{"compound": "tin tantalum molybdenum sulfide (SnTa2MoS6)", "space_group": "P6_322, hexagonal", "method": "r2SCAN+rVV10", "net magnetic moment [μB/atom]": 0.00}
{"compound": "CaY2ThO6", "space_group": "P-3m1", "method": "hybrid DFT (HSE06)", "net magnetic moment [μB/atom]": 0.00}
{"compound": "sodium praseodymium technetium oxide (NaPrTc2O6)", "space_group": "Pmn2_1, orthorhombic", "method": "DFT (r2SCAN)", "remark": "4f moments left out", "net magnetic moment [μB/atom]": 0.00}
{"compound": "CsFeTiO4", "space_group": "P321", "method": "r2SCAN+U", "net magnetic moment [μB/atom]": 0.00}
{"compound": "elpasolite YNaCs2Br6", "method": "DFT (r2SCAN)", "net magnetic moment [μB/atom]": 0.00}
{"compound": "rubidium hafnium fluoride (Rb2HfF6)", "space_group": "P-3m1, trigonal", "method": "r2SCAN+rVV10", "net magnetic moment [μB/atom]": 0.00}
{"compound": "BaSiN2", "space_group": "Cmce, orthorhombic", "method": "DFT (PBE)", "net magnetic moment [μB/atom]": 0.00}
{"compound": "intermetallic CoNi2Be7", "space_group": "P4/mmm, tetragonal", "method": "DFT (r2SCAN)", "remark": "the magnetic order is undecided", "net magnetic moment [μB/atom]": 0.00}
{"compound": "NaLiBe2N2", "space_group": "I4/mcm", "method": "r2SCAN+rVV10", "net magnetic moment [μB/atom]": 0.00}
{"compound": "manganese sulfide (MnS)", "space_group": "P6_3/mmc, hexagonal", "method": "hybrid DFT (HSE06)", "net magnetic moment [μB/atom]": 0.00}
{"compound": "CrKPO4", "space_group": "Pmn2_1, orthorhombic", "method": "DFT (r2SCAN)", "remark": "the magnetic order is undecided", "net magnetic moment [μB/atom]": 0.57}
{"compound": "intermetallic CeAl4", "space_group": "I4/mmm, tetragonal", "method": "DFT (r2SCAN)", "net magnetic moment [μB/atom]": 0.20}
{"compound": "sodium palladium carbide (Na2PdC2)", "space_group": "Fddd, orthorhombic", "method": "r2SCAN+rVV10", "net magnetic moment [μB/atom]": 0.00}
{"compound": "BeLa2Si3O10", "space_group": "P3_2, trigonal", "method": "DFT (r2SCAN)", "net magnetic moment [μB/atom]": 0.00}
{"compound": "Na3AuN6", "space_group": "P-3m1, trigonal", "method": "r2SCAN+rVV10", "net magnetic moment [μB/atom]": 0.00}
{"compound": "Gd2LuPt2", "space_group": "P4/mbm", "method": "DFT (r2SCAN)", "net magnetic moment [μB/atom]": 0.00}
{"compound": "C3PO2", "space_group": "P1", "method": "DFT (r2SCAN)", "net magnetic moment [μB/atom]": 0.00}
{"compound": "barium manganese tungsten oxide (Ba14Mn14WO31)", "space_group": "F23, cubic", "method": "r2SCAN+U", "remark": "the magnetic order is undecided", "net magnetic moment [μB/atom]": 0.17}
{"compound": "BaAgTeF", "space_group": "P4/nmm, tetragonal", "method": "r2SCAN+rVV10", "net magnetic moment [μB/atom]": 0.00}
{"compound": "barium thorium sulfide (Ba2ThS6)", "space_group": "P4_2/nmc, tetragonal", "method": "r2SCAN+rVV10", "net magnetic moment [μB/atom]": 0.00}
{"compound": "K2W3Mo3Se6", "space_group": "P31m", "method": "r2SCAN+rVV10", "net magnetic moment [μB/atom]": 0.00}
{"compound": "intermetallic TmPaTc2", "space_group": "Fm-3m, cubic", "method": "DFT (r2SCAN)", "remark": "4f moments left out", "net magnetic moment [μB/atom]": 0.00}
{"compound": "manganese iron arsenide (MnFe3As2)", "space_group": "P4mm, tetragonal", "method": "DFT (r2SCAN)", "net magnetic moment [μB/atom]": 0.00}
{"compound": "MAX-phase AlCr2C", "method": "DFT (PBEsol)", "net magnetic moment [μB/atom]": 0.00}